First-principles data

Task: estimate the HSE06 result for a substitutional Si impurity at the Ga site complexed with a missing Ga atom (Si_Ga–V_Ga) in wurtzite GaN (net spin 2 μB at charge 0 and 1 μB at charge -1) (remark: the spin is unsure).
Answer: configuration coordinate displacement ΔQ for the 0/-1 transition 1.72 amu^½ Å and largest atom displacement on changing charge state, 0/-1 0.12 Å

Q: What does rev-vdW-DF2//r2SCAN+rVV10 give for the etch step (*Ge)2(*SiCl)GeCl + Cl(g) → Ge-Cl-Si, with the radical bridging the two atoms whose bond has parted (Cl• breaking the Ge-Si dimer bond, from the Ge side) on Si0.5Ge0.5(100)-(2×1) slab with every dimer atom bonded to a single Cl (at a site where one Ge atom starts bonded to Cl at 2.16, Ge at 2.44, Ge at 2.45, Si at 2.47 Å, 1.22 nm² cell) (remark: not checked against measurements; its electronic state is in doubt; one random arrangement of the alloy; other bonds change too; without the halogen atom's spin-orbit coupling)?
A: The reaction energy from the separated reactants to the product is -1.59 eV.

Q: What does r2SCAN with a full core hole give for an O atom (neighbours In at 2.10 Å (which has 6 O), In at 2.15 Å (5 O), In at 2.19 Å (4 O), In at 2.25 Å (5 O)) in non-crystalline In–Ga–Zn oxide with [In]:[Ga]:[Zn] = 2:1:1 (defect-free, quenched sample 7, 1 eV broadening, energy scale calibrated to ZnO's measured peak) (remark: not checked against measurements; a learned potential made the glass)?
A: The O K-edge absorption cross section at the 1st of 4 peaks is 1.00 Mb, the σ_peak (O K-edge, 2nd of 4 peaks) is 0.82 Mb, the maximum cross-section of the 3rd of 4 peaks in the O K-edge absorption spectrum is 0.37 Mb and the O K-edge absorption cross section at the 4th of 4 peaks is 0.39 Mb.

Task: estimate the RPBE//r2SCAN+rVV10 result for the removal of one surface atom as TiF4(g) on fluorinated anatase TiO2(001), with 4.7 terminal F per nm², after adsorbing 4.7 HF per nm² (1.28 nm² cell) (remark: not checked against measurements; a rebuilt layer, which a real surface needn't reach; an upper bound).
Answer: removal energy at the easiest site found, with any ligands taken from the surface 0.33 eV

Q: What does ωB97X-D3(BJ) give for the gas-phase abstraction Ga(CH3)3 + Br → Ga(CH2)(CH3)2 + HBr?
A: The molar reaction entropy ΔrS at T = 298 K and p = 1 bar is 30.7 J/(mol K) and the ZPE contribution to the enthalpy of reaction is -16.9 kJ/mol.

Q: What does ωB97M-V/SMD//B3LYP-D4 give for the first transition state in the aqueous cleavage of the Si-O bond of Si(OH)3-OSiH3 (a cluster model of SiO2) by HF2⁻ (6 further explicit waters, etchant at 1 mol/L, associative path; at this point: Si-F forms)?
A: The bond order (Wiberg) of the Si–O linkage to the departing fragment is 0.63, the partial charge on the central Si from IAO population analysis is 1.90 e, the IAO charge on the leaving O is -1.04 e and the Wiberg bond order (WBO) of the forming silicon–fluorine bond is 0.22.

Task: estimate the r2SCAN-D4//ωB97X-D3(BJ) result for an intermediate in the gas-phase ligand-exchange reaction HfF4 + Al(N(CH3)2)3 → Hf(N(CH3)2)F3 + Al(N(CH3)2)2F (singlet, with both the old and the new bonds) (remark: not checked against measurements).
Answer: relative enthalpy at 298 K (vs. separated reactants) -208.7 kJ/mol

Q: What does r²SCAN give for Ga_i at the a-SiO2/a-InGaZnO4 interface (model no. 2) (2.3 Å into the amorphous SiO2 from interface 2, bonded to 5 O at charge +3, bonded to 1 O at charge +1) (remark: one site in one model; not converged with the cell's size; an unsure charge correction; its depth differs with its charge; the same calculation in HSE06 missed its lab check)?
A: The effective correlation energy U for defect charge q = +2 is -2.01 eV.

Q: What does RPBE give for a regular Al-O bond near the interface of Al2SiO5 on GaN(0001) (1.4 Å into the amorphous Al2SiO5 from interface 1, the Ga face, (0001), of GaN against Al2SiO5, total charge 0, reaction: Al-O + H2 → Al-H + H-O) (remark: one path at one site in one model; the bonds that change differ from those named; not checked against measurements)?
A: The EIS − E(site⁰) − E(H2, gas) is 1.06 eV, the ΔETS vs. neutral site + H2(g) is 3.55 eV and the formation energy of the final state from the neutral site and gas-phase H2 is 3.05 eV.

Q: What does PBEsol on HSE06 geometries give for a substitutional W impurity at the Hf site complexed with an O interstitial (W_Hf–O_i) in HfZrO4 [Pc, no. 7] (polar orthorhombic phase, Hf and Zr in alternate (001) planes, charge -2, spin 1, about C1 symmetry, nucleus: O with 3 Zr at 2.07 to 2.87 Å, 1 Hf at 2.08 Å and 2 O at 2.29 to 2.37 Å, part of the defect, 3.17 Å from the atom with the most spin)?
A: The isotropic hyperfine interaction with the oxygen-17 nucleus is 0.14 MHz, the anisotropic part b of the ¹⁷O hyperfine interaction (A∥ = a_iso + 2b) is -0.21 MHz, the ¹⁷O quadrupole coupling constant is 1.65 MHz and the net spin within the atom's Voronoi cell is 0.007 electrons.

Task: estimate the transition-state theory with Eckart tunneling on r2SCAN-D4//ωB97X-D3(BJ) result for the homogeneous gas-phase protolytic reaction between WO2(OH)Cl and H2O producing WO2(OH)2 and HCl (remark: the same calculation in ωB97M-V missed its lab check on rates).
Answer: log10(k∞/cm³ molecule⁻¹ s⁻¹) at 100 °C -17.7, log10(k∞/cm³ molecule⁻¹ s⁻¹) at 200 °C -16.9, log10(k∞/cm³ molecule⁻¹ s⁻¹) at 300 °C -16.3 and log10(k∞/cm³ molecule⁻¹ s⁻¹) at 400 °C -15.9

Q: What does ωB97X-D3(BJ) give for a reaction intermediate of WHBr4 + BH3 → WH2Br3 + BH2Br (ligand exchange, gas phase) (doublet, with both the old and the new bonds)?
A: The fragment spin population of reactant 1 is 0.99.

Q: What does RPBE on r2SCAN geometries give for a substitutional Y impurity at the Ti site (Y_Ti) in TiB2 [P6/mmm, no. 191] (remark: not checked against measurements; may not be converged with the cell's size)?
A: The solution energy of Y relative to bulk Y and bulk Ti is 2.70 eV.

Q: What does r²SCAN give for Mn at the coincidence heterointerface of Ir(111) on Si-terminated 3C-SiC(111) (one solute atom per 0.77 nm², matched at 4:3 surface cells, rotated by 30°, SiC strained by 1.9% and 1.9%) (remark: this method missed its lab check; an idealized interface, with no sites tried inside the SiC; the conductor would break within itself first)?
A: The Rice-Wang ΔW_sep per solute, solute retained on the cleaved Ir surface (< 0 embrittling) is 0.03 eV and the change in the Griffith work of interfacial separation due to the solute (solute on the Ir fracture surface) is 0.01 J/m2.

Q: What does PBEsol give for polar orthorhombic (Pca21) Hf0.75Zr0.25O2 with Ge on 3.12% of the cation sites (stress-free, one quasi-random Hf23Zr8GeO64 cell, uniform polarization reversal with the polar and spacer layers swapping roles) (remark: not checked against measurements)?
A: The ΔE between final and initial polarization states, E_final − E_initial, with dopants kept on their original sites is -1.1 meV per formula unit and the half the switched polarization along c is 50.6 μC/cm2.

Q: What does PBEsol on rescaled r2SCAN geometries give for interstitial B in VSi2 [P6222] (under 1 bar each of B2H6 and H2, if no compound forms) (remark: not checked against measurements; beyond the dilute limit, so only a formal value)?
A: The log₁₀ solubility of B (B/host atomic ratio) at 800 °C is -1.1.

Q: What does B3LYP-D4/C-PCM with no outer waters give for the [Zr(C4H4O4)(OH)2(H2O)2] species in an aqueous medium (distorted octahedral, singlet, ligand bound by 2 carboxyl O; ligand, in any protonation state: succinate)?
A: The r(O–H) for the most positive H is 0.972 Å, the ZPVE is 408.2 kJ/mol and the zirconium coordination number (CN) is 6.

Q: What does RPBE give for a single adatom of Hf at a step of type A (square microfacet) on Pt(111) (remark: the adatom is metastable, as it's lower once it enters or rearranges the surface)?
A: The E(step foot) − E(terrace) is -1.372 eV.

Task: estimate the DD-PBE0 on HSE06 geometries result for Li on Al's site next to Ti on Al's site in wurtzite AlN [P63mc] (charge 0, spin 1/2, about Cs symmetry, nucleus: Al with 4 N at 1.87 to 1.90 Å, 1.89 Å from the atom with the most spin).
Answer: aluminum-27 nuclear quadrupole coupling eQV_zz/h 4.52 MHz and net spin within the atom's Voronoi cell -0.001 electrons

Task: estimate the rev-vdW-DF2 result for an ordered monolayer of the phosphonic acid C12H24F3O3P (R-PO(OH)2 → RPO3H* + ½ H2, R = 12,12,12-trifluorododecyl) on (111) face of bare iridium (3.93 molecules per nm², 1 per cell) (remark: this kind of calculation missed its lab check; such changes were mostly too negative).
Answer: work-function modification Δϕ due to the coating -1.09 eV

Task: estimate the r2SCAN+rVV10 result for an I atom (bonded to C, and to 2 W of the surface) of intact adsorbed EtI on clean (110) surface of tungsten (coverage 0.88 per nm²) (remark: at best metastable, as a reacted form is lower).
Answer: d(I–C) 2.26 Å, adsorbate–surface I–W bond length 2.81 Å and height z (z = 0 at the top heavy atom of the adsorbate-free surface) 2.5 Å

Task: estimate the r2SCAN+rVV10 on rev-vdW-DF2 geometries result for an ordered monolayer of the carboxylic acid C19H38O2 (R-COOH → RCOO* + ½ H2, R = octadecyl) on bare CoSi2(111), ending in a Si-Co-Si trilayer (5.47 molecules per nm², 2 per cell) (remark: not checked against measurements).
Answer: average reaction energy per adsorbate (uncoated surface and gas as reference, negative = favourable) -1.64 eV and bare-surface work function Φ0 5.33 eV

Q: What does harmonic transition-state theory on optB88-vdW//rev-vdW-DF2 give for the elementary step Si2H6* → SiH3SiH2* + H* on Si-covered Ru(10-15) with 5.9 preadsorbed Si atoms per nm² (1.35 nm² cell) (remark: the same calculation in rev-vdW-DF2 missed its lab check on clean surfaces' barriers; an adsorbate has partly split)?
A: The log10 of the site-normalized backward rate constant in s⁻¹ at unit coverages, 300 °C is 5.0.

Task: estimate the r²SCAN result for an O atom (bonded to 3 Ga; 3.63 Å from the defect) at an O vacancy (charge 0; the missing O was bonded to 3 Ga; nearest metals Ga at 1.7 Å, Ga at 1.7 Å, Ga at 2.1 Å, Ga at 3.1 Å and Ga at 3.2 Å) in amorphous Ga2O3 (remark: not checked against measurements; a learned potential made the glass; with the core hole its sign may differ).
Answer: initial-state O 1s core-level binding energy shift relative to the O average in the defect-free film -0.81 eV and initial-state chemical shift of the O 1s XPS binding energy from the same atom's defect-free value -0.09 eV

Task: estimate the HSE06-D3(BJ)//r2SCAN+rVV10 result for the etch step *Si + *NH2 + HBr(g) → *Si-Br + NH3(g) (HBr turning NH2 into NH3; once the site has reacted with 2 HBr) on bare β-Si3N4(0001) (1.50 nm² cell) (remark: not checked against measurements; the surface is metastable, as it has a lower form).
Answer: reactant adsorption energy (negative if bound) -0.95 eV and ΔE (separated reactants → adsorbed products) -2.37 eV

Q: What does HSE06 on r2SCAN geometries give for a Ga atom (bonded to 5 O; 2.21 Å from the defect) at an O vacancy (charge 0; the missing O was bonded to 3 Ga; nearest metals Ga at 1.4 Å, Ga at 1.8 Å, Ga at 2.2 Å, Ga at 3.4 Å and Ga at 3.4 Å) in non-crystalline In-Ga oxide of metal composition In:Ga = 1:5 (remark: such values missed their lab check; a learned potential made the glass)?
A: The C_Q(⁷¹Ga) is -26.3 MHz.

Q: What does DD-r2SCAN give for a substitutional Ta impurity at the Al site (Ta_Al) in alpha-Al2O3 (net spin 0 μB at charge +2 and 1 μB at charge +1) (remark: such values missed their lab check)?
A: The relaxation energy in charge state +2, from the equilibrium geometry of charge state +1 is 1.29 eV, the Huang–Rhys factor S for relaxation in charge state +2 from the geometry of charge state +1 is 16, the effective mode energy in charge state +2, one-dimensional +2/+1 configuration coordinate is 73 meV, the relaxation energy in charge state +1, from the equilibrium geometry of charge state +2 is 1.31 eV, the Huang–Rhys factor S for relaxation in charge state +1 from the geometry of charge state +2 is 16 and the effective mode energy in charge state +1, one-dimensional +2/+1 configuration coordinate is 72 meV.

Task: estimate the PBE0-D3(BJ)//ωB97X-D3(BJ) result for the gas-phase protolysis Pt(CH3)3Cp + N2H4 → Pt(NH2NH)(CH3)3 + CpH (remark: the same calculation in ωB97M-V missed its lab check on transition metals' reaction enthalpies).
Answer: heat of reaction ΔH at 298 K 133.7 kJ/mol

Task: estimate the rev-vdW-DF2 result for dissociation of adsorbed AlH2 into AlH* and H* on Al-terminated Ni2Al3(10-11) (remark: this method puts whole depositions too far uphill).
Answer: ΔEr (each adsorbed species calculated separately) -0.17 eV

Task: estimate the binary-encounter-Bethe (BEB) theory on G0W0 levels//ωB97X-D3(BJ) result for gaseous Al(tBu)3 (name: tris(tert-butyl)aluminium) (remark: not checked against measurements).
Answer: electron-impact total ionization cross section (TICS) at 70 eV 39.9 Å², electron-impact total ionization cross section (TICS) at 100 eV 38.2 Å², electron-impact total ionization cross section (TICS) at 200 eV 29.7 Å², electron-impact total ionization cross section (TICS) at 500 eV 17.1 Å² and electron-impact total ionization cross section (TICS) at 1000 eV 10.3 Å²

Task: estimate the r2SCAN with semicore states result for the 102 O atoms in non-crystalline In–Ga–Zn oxide with [In]:[Ga]:[Zn] = 1:4:1 (defect-free, quenched sample 3) (remark: such values missed their lab check; a learned potential made the glass).
Answer: mean absolute C_Q(¹⁷O) (all sites) 4.69 MHz, average absolute nuclear quadrupole coupling constant (C_Q) of ¹⁷O for the 83 sites with 3-fold metal coordination 5.05 MHz and average absolute nuclear quadrupole coupling constant (C_Q) of ¹⁷O for the 19 sites with 4-fold metal coordination 3.09 MHz

Q: What does PBEsol on HSE06 geometries give for a substitutional Ge impurity at the La site complexed with a substitutional Si impurity at the La site (Ge_La–Si_La) in hexagonal La2O3 [P-3m1, no. 164] (charge +1, spin 1/2, about C1 symmetry, nucleus: La with 7 O at 2.31 to 3.01 Å, 4.88 Å from the atom with the most spin) (remark: this charge is never the stable one; the isotropic part lacks core polarization)?
A: The isotropic hyperfine constant a_iso of ¹³⁹La is 18.2 MHz and the b(¹³⁹La) (A∥ = a_iso + 2b) is 2.83 MHz.